The reaction Zr(NMe2)4 → C8H23N4Zr* + H* (by C-H scission; Zr(NMe2)4 = tetrakis(dimethylamido)zirconium) on model Ru native oxide: disordered RuO2 overlayer on Ru(0001), 3.8 OH per nm² (1.57 nm² supercell, gas pressure 10 Pa) was studied in transition-state theory on rev-vdW-DF2//r²SCAN+rVV10 (remark: this method missed its lab check on sticking probabilities; includes a change of the surface's moments; includes a rearrangement of the surface; its electronic state is in doubt; one patch of a glass that a learned potential made; the product can fall back, so it assumes a further step that takes 1 s; with estimated vibrations), where its log10 of the net rate per site in s⁻¹, ignoring competing reactions (150 °C) equals -4.4, its log10 of the net rate per site in s⁻¹, ignoring competing reactions (250 °C) equals -1.2, its log10 of the net rate per site in s⁻¹, ignoring competing reactions (350 °C) equals -0.4 and its log10 of the net rate per site in s⁻¹, ignoring competing reactions (450 °C) equals -0.4.
Within transition-state theory on HSE06-D3(BJ)//r²SCAN+rVV10, the reaction Ru(chd)(CO)3 → C9H7O3Ru* + H* (by C-H scission; Ru(chd)(CO)3 = tricarbonyl(1,3-cyclohexadiene)ruthenium) on amorphous WO3 slab with a surface OH density of 4.1 per nm², modeling the native oxide on tungsten (1.46 nm² supercell, gas pressure 10 Pa) (remark: r2SCAN+rVV10 missed its lab check on sticking probabilities; a by-product's leaving isn't counted; a higher saddle may lie on the way; an unconfirmed saddle; an upper limit; one patch of a glass that a learned potential made; other bonds change too; the product can fall back, so it assumes a further step that takes 1 s; the product isn't quite the equation's; with estimated vibrations) is found to have a log10 of the net rate per site in s⁻¹, ignoring competing reactions (150 °C) of -22.0, a log10 of the net rate per site in s⁻¹, ignoring competing reactions (250 °C) of -20.7, a log10 of the net rate per site in s⁻¹, ignoring competing reactions (350 °C) of -19.7 and a log10 of the net rate per site in s⁻¹, ignoring competing reactions (450 °C) of -19.1.
Within transition-state theory on rev-vdW-DF2//r²SCAN+rVV10, the reaction MoO(OH)(acac)2* + H2 → MoHO(OH)(acac)* + Hacac on AlN(0001), with NH2 on three in four of the top Al atoms and NH3 on the rest, carrying the product of N-H* + MoO2(acac)2 → N-MoO(OH)(acac)2* (1.00 nm² supercell, gas pressure 10 Pa) (remark: not checked against measurements; an unconfirmed saddle; the adsorbed and transition states count from slightly different forms of the surface; the polar slab has an unscreened field; the precursor's own reaction is doubtful; the saddle covers only part of the step; with estimated vibrations) is found to have a log10 of the net rate per site in s⁻¹, ignoring competing reactions (150 °C) of -7.4, a log10 of the net rate per site in s⁻¹, ignoring competing reactions (250 °C) of -5.3, a log10 of the net rate per site in s⁻¹, ignoring competing reactions (350 °C) of -3.8 and a log10 of the net rate per site in s⁻¹, ignoring competing reactions (450 °C) of -2.7.
The reaction MoOCl4 → MoOCl4* (with its Mo=O added across a bond of the surface's Si, which opens) on (101) surface of α-cristobalite SiO2 with an areal chlorine density of 4.9 nm⁻² (1.63 nm² supercell, gas pressure 10 Pa) was studied in transition-state theory on HSE06-D3(BJ)//r²SCAN+rVV10 (remark: r2SCAN+rVV10 missed its lab check on sticking probabilities; the product can fall back, so it assumes a further step that takes 1 s; with estimated vibrations), where its log10 of the net rate per site in s⁻¹, ignoring competing reactions (150 °C) equals -33.2, its log10 of the net rate per site in s⁻¹, ignoring competing reactions (250 °C) equals -29.5, its log10 of the net rate per site in s⁻¹, ignoring competing reactions (350 °C) equals -27.0 and its log10 of the net rate per site in s⁻¹, ignoring competing reactions (450 °C) equals -25.1.